Simulation summary

| Compound | Space group | Case | Theory | Result |
|---|---|---|---|---|
| LaSCl | Pnma | - | r2SCAN meta-GGA | lowest optical-branch frequency at the BZ center (negative for an imaginary mode) 44.63 cm^-1; κl,avg (300 K) 1.633 W m⁻¹ K⁻¹; isotropic average of the lattice thermal conductivity tensor at 300 K in the absence of isotopic disorder 1.638 W m⁻¹ K⁻¹ |
| CSi2 | I-4m2 | - | GGA-PBEsol | near-Fermi-level density of states (DOS, window half-width ≈ 0.2 eV) 0.219 states/eV per atom; free-carrier plasma energy averaged over all directions 4.320 eV; bare in-plane plasma frequency ωp,ab 5.124 eV; free-carrier plasma energy in the c direction 1.867 eV; directionally averaged resistivity–mean free path product 19.19 10⁻¹⁶ Ω m²; (ρλ)_ab 13.81 10⁻¹⁶ Ω m² |
| I2Se2Zr | C2/m | - | PET-OMat-S+D3(BJ) (machine-learned potential) | mean atomic volume 31.2 Å3/atom |
| antiperovskite Sc3InN | Pm-3m | -3% uniaxial strain along [111] | HSE06 hybrid DFT | near-Fermi-level density of states (DOS, window half-width ≈ 0.2 eV) 0.391 states/eV per atom; strain-induced change in total energy 11.65 meV/atom; uniaxial stress (+ tensile, − compressive) -7.176 GPa |
| Cu4Sn intermetallic | I4/m | (001) in-plane biaxial strain of +0.8% | optB88-vdW | mean atomic volume 14.1 Å3/atom |
| MgO8P2Pb | C2/m | - | r2SCAN+rVV10 | CBM effective mass 0.70 m_e |
| YSi2TaO8 | I-4m2 | - | MACE-MPA-0 (machine-learned potential) | lowest optical-branch frequency at the BZ center (negative for an imaginary mode) 133.4 cm^-1 |
| BeSSeSn | P3m1 | - | PBEsol+D3(BJ) | calculated bandgap 0.95 eV |
| calcium silver zinc silicide (CaAgZnSi2) | I-4m2 | (001) in-plane biaxial strain of +3% | HSE06 hybrid DFT | near-Fermi-level density of states (DOS, window half-width ≈ 0.2 eV) 0.167 states/eV per atom; mean in-plane stress σ∥ (positive = tensile) 3.986 GPa |
| MoInZn2 | P4/mmm | - | HSE06 hybrid DFT | calculated bandgap 0.00 eV |
| Ba2MgAu intermetallic | P3m1 | - | MACE-MPA-0 (machine-learned potential) | lowest optical-branch frequency at the BZ center (negative for an imaginary mode) 36.84 cm^-1 |
| In4PN2Sb | P-4m2 | - | r2SCAN+SOC | mean atomic volume 22.0 Å3/atom |
| AsBa4BiPb2Sb2 | Pm | cell parameters taken from Ba4Hg2BiAsSb2 | r2SCAN meta-GGA | lowest optical-branch frequency at the BZ center (negative for an imaginary mode) 27.57 cm^-1 |
| gallium aluminum antimonide (Ga2AlSb3) | I-4m2 | +1.2% uniaxial strain parallel to [100] | SCAN0 | calculated bandgap 1.46 eV |
| Hg3Mg3Se4Te2 | P3m1 | - | HSE06 hybrid DFT | calculated smallest direct gap 0.422 eV |
| Rh3Sn intermetallic | Pm-3m | cell parameters taken from Ni3Sn | GGA-PBEsol | electrical resistivity at 300 K 9.5 μΩ·cm |